hybrid DFT (HSE06) run on Ti6GaSn2 [P31m], neutral Sn interstitial, 27-atom cell finished: density of electronic states g(E) within roughly 0.4 eV on either side of the Fermi level = 0.588 states/eV per atom
DFT-PBEsol run on InGa₆P₇ [P1], zinc replacing gallium (ZnGa) (site 2 of 3), 1-in-12 replacement finished: computed largest eigenvalue gap in the neighborhood of the Fermi level = 1.445 eV, computed E_LUMO − E_HOMO = 0.000 eV
r²SCAN+SOC run on Mg₂LaY₂ [Cmcm] (remark: doubtful: it includes the strain energy of another functional's geometry) finished: formation energy per atom = -0.1 eV per atom
DFT (r2SCAN) run on Sr₂NiCu (112̄0) surface [R3m], d_slab = 8.3 Å finished: density of electronic states g(E) within roughly 0.2 eV on either side of the Fermi level = 0.693 states/eV per atom
DFT (r2SCAN) run on CdSiAsP [I2₁2₁2₁], neutral phosphorus monovacancy (VP), relative to the pure elements, supercell of 32 atoms finished: E_f = 2.9 eV
r²SCAN+rVV10 run on TaVPt6 [P4/mmm], neutral Pt-on-Ta antisite, 32-atom cell finished: density of electronic states g(E) within roughly 0.4 eV on either side of the Fermi level = 0.666 states/eV per atom, DOS spin polarization near E_F = 40.66 %, M_tot per cell = 5.703 Bohr magnetons, maximum spin magnetic moment on a single atom = 1.907 Bohr magnetons
r²SCAN+D3(BJ)-ATM run on Mg₂Rh₅GaB₂ [P4/mbm], zinc replacing gallium (ZnGa), 1-in-4 replacement finished: density of electronic states g(E) within roughly 0.4 eV on either side of the Fermi level = 0.280 states/eV per atom
hybrid DFT (HSE06) run on SnAu (110) surface [Pm3̄m], d_slab = 9.9 Å finished: computed energy band gap = 0.0 eV [experiment: bulk SnAu (B8_1, P63/mmc): band gap = 0 eV (a metal, no gap)]
MS2 run on LiScI4 [C2/m], sheet, 4 layers (remark: doubtful) finished: average electron effective mass = 0.82 m0
hybrid DFT (HSE06) run on Cu₄Al₃ [R3] finished: V/N = 13 Å³/atom
PBEsol+D3(BJ) run on AgSbS₂ (010) surface [Pnma], d_slab = 9.6 Å finished: CBM depth below vacuum = 4.1 eV
PET-OMat-S (machine-learned potential) run on B11 TiAu, cadmium replacing gold (CdAu), 1-in-16 replacement finished: substitution energy = 0.8 eV
DFT (r2SCAN) run on VCo₄Al₅ [P4/mmm], neutral aluminum-on-cobalt antisite (Al(Co)) (site 1 of 2), 40 atoms per supercell finished: density of electronic states g(E) within roughly 0.4 eV on either side of the Fermi level = 0.470 states/eV per atom
DFT-PBEsol run on Ca₂Ni₃GaSi₄ [C222] (remark: doubtful: it relaxed to a cell whose proportions differ from the given one's by over 8%) finished: density of electronic states g(E) within roughly 0.4 eV on either side of the Fermi level = 0.399 states/eV per atom
PET-MAD-S 1.6 (machine-learned potential) run on BaPbCr₂O₈ [I4̄] finished: maximum phonon frequency at Γ (simulation cell) = 885.6 cm^-1, mixing energy relative to BaCrO₄ and PbCrO₄ in the I41/a structure = 6.903 meV/atom
HSE12s run on Ti₃Nb₂C₂N₃ [I4/mmm] finished: density of electronic states g(E) within roughly 0.2 eV on either side of the Fermi level = 0.324 states/eV per atom